Simulation summary

At the DFT-r2SCAN level, an O atom (bonded to 4 In; 2.96 Å from the defect) at an O vacancy (charge 0; the missing O was bonded to 3 In; nearest metals In at 1.7 Å, In at 2.1 Å, In at 2.3 Å, In at 3.3 Å and In at 4.0 Å) in amorphous In2O3 (remark: such values missed their lab check; a learned potential made the glass; the structure isn't a minimum in HSE06; it may ionize in a larger cell) shows a ¹⁷O QCC (C_Q) of 1.00 MHz and a ηQ of 0.17. At the DFT-r2SCAN level, a single N-for-O substitution in a low-density model of amorphous InGaZnO4 at 5.24 g/cm³ (O site originally coordinated by two Ga at 1.81 and 1.85 Å and one Zn at 2.01 Å) (remark: a learned potential made the glass; not checked against measurements, and a related check on crystals missed; one site in one model; may include the glass's own relaxation; includes a lasting rearrangement of the glass) shows an E(+/−) - E_VBM of 0.61 eV. At the LAK on r2SCAN geometries level, an In atom (neighbours O at 2.07, 2.08, 2.11, 2.16 and 2.16 Å; nearest metal Zn at 3.03 Å; 4.54 Å from the defect) at interstitial H (charge 0; as H on metal; nearest metals Zn at 1.7 Å, Zn at 1.8 Å, Zn at 2.9 Å, In at 3.1 Å and Zn at 3.2 Å) in indium zinc oxide (amorphous, 1 In per 2 Zn) (remark: a learned potential made the glass; this form is never the stable one in HSE06) shows a l = 0 component of the spin population in the atom's PAW augmentation sphere of -0.001 electrons, a p-orbital spin population in the atom's PAW sphere of 0.000 electrons and a d-orbital spin population in the atom's PAW sphere of 0.002 electrons. According to transition-state theory on r2SCAN+rVV10 (no better than guessing on published processes), the initial uptake of bis(tert-butylimido)bis(dimethylamido)molybdenum with no inhibitor on bare Pt(111) as against amorphous SiO2 with 4.1 × 10¹⁴ OH/cm² (precursor partial pressure 10 Pa) (remark: this method missed its lab check on sticking probabilities; first steps on ideal surfaces, not a film's selectivity; one patch of a glass that a learned potential made; the slab has a lower form; this approach missed its lab check on selectivity; uptake on Pt(111) may be too high; uptake on SiO2 may be too high) has a log10 of the Pt(111)/SiO2 uptake rate ratio at 150 °C of 0.0, a log10 of the Pt(111)/SiO2 uptake rate ratio at 250 °C of 0.0 and a log10 of the Pt(111)/SiO2 uptake rate ratio at 350 °C of 0.0. At the PBEsol ΔSCF on r2SCAN+rVV10 geometries level, a Br atom (bonded to 3 Ru of the surface) of adsorbed atomic Br on Ru(0001) slab with an ordered (2×2) overlayer of O adatoms in threefold hcp positions (¼ monolayer) (at a coverage of 0.99/nm²) (remark: not checked against measurements) shows a Br 3d5/2 BE shift (after adding the work function of the surface without adsorbates, reference: Br attached to H in HBr vapor) of -2.84 eV. According to DFT-r2SCAN, carborundum (SiC) (P63mc) (4H phase, compressed in the [10-10] direction, lateral and shear stresses relaxed) has a lateral strain ε_lat parallel to [-12-10] at 12% axial shortening of 4.3 %, a lateral strain ε_lat parallel to [-12-10] at 14% axial shortening of 5.6 %, a lateral strain ε_lat parallel to [-12-10] at 16% axial shortening of 7.4 %, a lateral strain ε_lat parallel to [-12-10] at 16.6% axial shortening of 7.9 %, a lateral strain ε_lat parallel to [-12-10] at 17.3% axial shortening of 8.8 % and a lateral strain ε_lat parallel to [-12-10] at 18% axial shortening of 9.6 %. According to r2SCAN-D4//ωB97X-D3(BJ), the dissociative attachment process e + PO(OH) → O + P(OH)⁻ in the gas phase (remark: not checked against measurements) has a thermodynamic threshold energy at 0 K of 6.45 eV. At the a collision-limit estimate on r2SCAN-D4//PBE0-D3(BJ) level, the gas-phase reaction NiCl2(PMe3)2 → NiCl2(PMe3) + PMe3 (remark: not checked against measurements; a ground state's spin is unsure) shows a common logarithm of an upper bound on the high-pressure-limit rate constant in s⁻¹ at 200 °C of 4.2, a common logarithm of an upper bound on the high-pressure-limit rate constant in s⁻¹ at 300 °C of 7.0 and a common logarithm of an upper bound on the high-pressure-limit rate constant in s⁻¹ at 400 °C of 9.0. At the HSE06 on r2SCAN geometries level, a Zn atom (bonded to 4 O; 2.86 Å from the defect) at interstitial H (charge -1; as H on metal; nearest metals Zn at 1.6 Å, Zn at 1.7 Å, Zn at 2.9 Å, Ga at 3.0 Å and Zn at 3.2 Å) in gallium zinc oxide (amorphous, 1 Ga per 2 Zn) (remark: such values missed their lab check; a learned potential made the glass; usually not the lowest form at this charge) shows a ⁶⁷Zn C_Q of 32.6 MHz. At the r2SCAN+rVV10 level, the reaction N-H* + WF6 → N-WF5* + HF at a full inhibitor layer of acetic acid (bound by AcOH + NH2* → C2H3O2* + NH3; 4.3 per nm²) on amorphous Si3N4 surface with 4.3 NH2 nm⁻² and 4.3 NH nm⁻² (1.16 nm² surface unit cell) (remark: one patch of a glass that a learned potential made; the slab has a lower form) shows an interatomic distance between the reacting hydrogen and fluorine atoms at the transition state of 1.08 Å, an interatomic distance between the reacting tungsten and nitrogen atoms at the transition state of 2.01 Å, an interatomic distance between the reacting nitrogen and hydrogen atoms at the transition state of 1.39 Å and an interatomic distance between the reacting tungsten and fluorine atoms at the transition state of 2.28 Å. According to DFT-r2SCAN, polar orthorhombic (Pca21) ZrO2 with Al on 3.12% of the cation sites, Ga on 3.12% of the cation sites and compensating vacancies on 1.56% of the O sites (stress-free, one quasi-random Zr30AlGaO63 cell, single domain, axis 1 the long one and 3 along the polarization as counted from fluorite) (remark: not checked against measurements; functionals disagree widely) has a piezoelectric modulus d33 of -1.0 pm/V and a film piezoelectric modulus d33,f under substrate clamping, along c of -3.27 pm/V. At the DFT-r2SCAN level, an In atom (bonded to 6 O at 2.06 to 2.44 Å) in amorphous indium gallium zinc oxide with an atomic ratio of In:Ga:Zn = 4:2:3 (non-defective cell, melt-quench realization 5) (remark: such values missed their lab check, which had only other elements; a learned potential made the glass; the sign means little, as η is near 1) shows a C_Q(¹¹⁵In) of -314 MHz and a ηQ of 0.93.